Simulation summary

Within HSE03+SOC, CsRbIn$_2$O$_2$ in Cm, no. 8 is found to have a CBM effective mass of 0.46 m0.

The (100) surface of MgCd2SSe2 in Cmc21 (18.9 Å film) was studied in DFT-HSE06, where its ionization energy equals 6.8 eV.

Within DFT-r2SCAN, Rh$_2$PdSb in I4/mmm, no. 139 is found to have a lattice parameter a of 4.156 angstrom and a cell length c of 7.146 angstrom.

Within DFT-r2SCAN, TiMo$_{11}$ in Cmmm, no. 65 is found to have a lattice parameter a of 4.455 angstrom, a b of 13.34 angstrom, a cell length c of 6.305 angstrom, a mass density of 9.776 g/cc, a nearest-neighbor distance averaged over all atoms of 2.714 angstrom and a shortest interatomic distance of 2.706 angstrom.

A neutral N-site vacancy (next to 3 Mg and 3 Mo) in MgZnMo$_2$N$_4$ in P$\bar{3}$m1, no. 164 (32-atom cell) was studied in DFT-r2SCAN (remark: doubtful: the cell's symmetry or starting geometry may have kept it from a lower structure), where its computed occupied-unoccupied gap equals 0.000 eV.

Within DFT-PBEsol, Cu$_4$ZnCoPb$_2$Se$_8$ in Amm2, no. 38 is found to have a D(E) averaged from about 0.4 eV below to about 0.4 eV above E$_F$ of 0.479 states/eV per atom, a spin polarization P close to the Fermi level of -0.84 %, a highest spin moment of any atom of 1.217 μ_B and a mixing enthalpy with respect to I$\bar{4}$2m Cu$_2$CoPbSe$_4$ and I$\bar{4}$2m Cu$_2$ZnPbSe$_4$ of -6.112 meV per atom.

A neutral O-site vacancy (2-fold site) in BaCa$_2$As$_2$O$_8$ in R$\bar{3}$, no. 148 (26-atom cell, from the pure elements) was studied in optB88-vdW (remark: doubtful: it includes the strain energy of another functional's geometry), where its ΔE$_f$ equals 2.4 eV.

ZrPdGe (010) in P2$_1$/m, no. 11 (7.9 Å film) was studied in v2-sregTM, where its D(E) averaged from about 0.2 eV below to about 0.2 eV above E$_F$ equals 0.604 states/eV per atom.

CaPd$_2$PAs in I4mm, no. 107 was studied in PET-OMat-S (machine-learned potential), where its lowest ω$_{opt}$(Γ) (< 0 if imaginary) equals 63.15 cm-1.

The (001) surface of rock-salt AgF in Fm-3m (9.8 Å film) was studied in DFT-PBEsol, where its γ$_{surf}$ equals 0.2 J m-2.

The (010) surface of BaIn in Cmcm (12.4 Å film) was studied in DFT-r2SCAN, where its γ$_{surf}$ equals 0.4 J m-2.

Within DFT-HSE06, AuCu$_5$Sn$_6$ (11$\bar{2}$0) in P$\bar{3}$1m, no. 162 (10.8 Å film) is found to have a work function φ of 4.4 eV.

Within DFT-r2SCAN, Sc$_4$SiPS$_2$ (100) in I$\bar{4}$m2, no. 119 (7.9 Å film) (remark: doubtful) is found to have a D(E) averaged from about 0.2 eV below to about 0.2 eV above E$_F$ of 0.280 states/eV per atom.

Within DFT-r2SCAN, Bi substituting for As in Rh2Ni2AsP in P4mm (1 in 4) is found to have a substitutional energy of 2.2 eV.

Sb replacing Pb in BaPbHf$_2$O$_6$ in Amm2, no. 38 (1 in 4) was studied in DFT-PBEsol, where its computed maximum gap around the Fermi energy equals 2.547 eV and its computed occupied-unoccupied gap equals 0.508 eV.

Within DFT (LDA), Ta3Mo in P4/nmm is found to have a D(E) averaged from about 0.2 eV below to about 0.2 eV above E$_F$ of 1.083 states/eV per atom.

Within rVV10, a sheet of NpSe$_3$ in P2$_1$/m, no. 11 (1 layer) is found to have a work function φ of 5.4 eV.

Within BLYP, neutral Te on the Se site in Sc$_6$PTe$_3$Se$_2$ in C2/m, no. 12 (36-atom cell, from the pure elements) (remark: doubtful: it includes the strain energy of another functional's geometry) is found to have a ΔE$_f$ of 1.5 eV.

Cr substituting for Mn in MnCo2 in Fd-3m (1 in 8) was studied in PBEsol+DMFT, where its maximum PM-phase persistent d-shell moment equals 3.588 μ_B and its largest instantaneous d-shell magnetic moment equals 3.743 μ_B.

SnZnS$_2$ in Cm, no. 8 was studied in rVV10 (remark: doubtful: it relaxed to a cell whose proportions differ from the given one's by over 8%), where its hole effective mass (harmonic mean over directions) equals 0.408 m0, its Hill shear modulus equals 17.30 GPa, its Young's modulus E in the Hill approximation equals 43.68 GPa and its isotropic Poisson ratio (VRH) equals 0.263.

Within vdW-DF3-opt2, a neutral Hf vacancy (3-fold site) in Hf3SnN2 in P63/mmc (36-atom cell) is found to have a D(E) averaged from about 0.4 eV below to about 0.4 eV above E$_F$ of 0.354 states/eV per atom.

Within rev-vdW-DF2, Rh$_3$In (100) in I4/mmm, no. 139 (5.9 Å film) is found to have a work function φ of 5.1 eV.

P substituting for N in LaHfNO2 in I212121 (1 in 6) was studied in DFT-PBEsol, where its substitutional energy equals 2.5 eV.

Cu on a lattice site in hexagonal-diamond Ge (1 in 48) was studied in DFT-PBEsol, where its substitutional energy equals 1.3 eV.

Ga$_5$NP$_4$ (100) in Imm2, no. 44 (5.6 Å film) was studied in PET-OMAD-S (machine-learned potential), where its γ$_{surf}$ equals 0.9 J m-2.

Within DFT-PBEsol, In$_3$AlP$_4$ in R$\bar{3}$m, no. 166 is found to have an atomic volume of 19 Å³ per atom.

Within r2SCAN+D3(BJ)-ATM, Hf replacing Ca in cubic CaF$_2$ (1 in 8) is found to have a total magnetic moment per cell of 2 μ_B and a highest spin moment of any atom of 0.984 μ_B.

Within DD-r2SCANH, I substituting for S (site 1 of 3) in Cu2ZnSiS4 in Pmn21 (3.12% I) is found to have a computed occupied-unoccupied gap of 1.371 eV, a total magnetic moment per cell of 1 μ_B and a highest spin moment of any atom of 0.263 μ_B.

V$_5$Mo$_2$ (100) in C2/m, no. 12 (4.5 Å film) was studied in DFT (LDA), where its computed energy band gap equals 0.0 eV.

Cs$_2$Rb$_2$AgAu$_3$S$_2$Se$_2$ in P1, no. 1 was studied in AM05 (remark: doubtful: it includes the strain energy of another functional's geometry), where its mixing enthalpy with respect to Amm2 CsRbAg$_2$SSe and Amm2 CsRbAu$_2$SSe equals -4.481 meV per atom.

HfTiMo$_2$N$_4$ in C2/m, no. 12 was studied in DFT-r2SCAN, where its D(E) averaged from about 0.2 eV below to about 0.2 eV above E$_F$ equals 0.411 states/eV per atom.

Within DFT-PBEsol, AuSnAs (11$\bar{2}$0) in P3m1, no. 156 (7.8 Å film) is found to have a work function φ of 4.6 eV.